Computed values

PBEsol predicts that NbV3O8 (C222) has a magnetic moment of 0.33 μ_B/atom.
PBE gives ZrNb2Mn8Al (P3m1) (remark: doubtful) a magnetic moment of 0.09 μ_B/atom.
PBEsol predicts that the (110) surface of TiMnGa2 (Pmmm) (8.8 Å film) has a magnetic moment of 0.53 μ_B/atom.
PBE gives tetragonal As2 Ca1 Co2 (I4/mmm, #139) a magnetic moment of 0.26 μ_B/atom.
optB86b-vdW predicts that the orthorhombic Ge1 Ni1 Ti1 V1 (100) surface (Pmn2<sub>1</sub>, #31) (film thickness 6.3 Å) has a magnetic moment of 0.26 μ_B/atom.
PBEsol gives tetragonal As2 Fe1 Rb1 Zr1 (I-4m2, #119) a magnetic moment of 0.60 μ_B/atom.
PBEsol predicts that a film with its surfaces parallel to the (100) planes of Cr1 P1 (approximately 8 Å thick, with Sb on the outermost P sites) (remark: doubtful) has a magnetic moment of 0.11 μ_B/atom.
PBE gives Ni a magnetic moment of 0.63 μ_B/atom. When it is measured, the saturation moment per atom is 0.6 μB (bulk value).
LDA gives CdCl2-type NiI<sub>2</sub> (remark: not the ground state) a magnetic moment of 0.62 μ_B/atom.
LDA gives monoclinic Ir1 O8 V3 (P2/m, #10) a magnetic moment of 0.14 μ_B/atom.
PBEsol+U predicts that NaCoF4 (Cmmm) has a magnetic moment of 0.67 μ_B/atom.
HSE06 gives orthorhombic Hf1 Nb1 O8 Ti1 V1 (Pmmm, #47) a magnetic moment of 0.16 μ_B/atom.
LDA gives an ultrathin sheet of monoclinic Se4 Sn1 V1 (P2/m, #10) (2-layer) a magnetic moment of 0.11 μ_B/atom.
r2SCAN predicts that the trigonal C1 Cr2 N1 (0001) surface (P-3m1, #164) (film thickness 8.1 Å) has a magnetic moment of 0.94 μ_B/atom.
PBEsol gives the tetragonal Al1 Mn1 (110) surface (P4/mmm, #123) (film thickness 7.7 Å) a magnetic moment of 1.20 μ_B/atom.
PBE gives the tetragonal Ga1 Ge1 Mn1 (001) surface (P4/nmm, #129) (film thickness 17.6 Å) a magnetic moment of 0.73 μ_B/atom.
WC predicts that orthorhombic Fe1 Mn1 Ni2 (Pmmm, #47) has a magnetic moment of 0.96 μ_B/atom.
PBE gives hexagonal Mn1 Sb1 (P6<sub>3</sub>/mmc, #194) a magnetic moment of 1.50 μ_B/atom. As measured, it has a saturation moment per atom of 1.76 μB (NiAs type).
PBE predicts that hexagonal Co3 Ge2 Nb3 Si1 (P-62m, #189) has a magnetic moment of 0.17 μ_B/atom.
r²SCAN+rVV10 gives rhombohedral Al1 O3 Ti1 (R3c, #161) a magnetic moment of 0.20 μ_B/atom.
RPBE predicts that cubic Cl8 Li6 Mn1 (Fm-3m, #225) has a magnetic moment of 0.33 μ_B/atom.
PBEsol predicts that the (001) surface of MnS2 (Pa-3) (5.4 Å film) has a magnetic moment of 1.00 μ_B/atom.
PBE predicts that the B2 CoFe (110) surface (film thickness 7.9 Å) has a magnetic moment of 2.24 μ_B/atom.
PBE predicts that the L12 Pt<sub>3</sub>Ni (111) surface (film thickness 4.5 Å) (remark: not the ground state) has a magnetic moment of 0.40 μ_B/atom.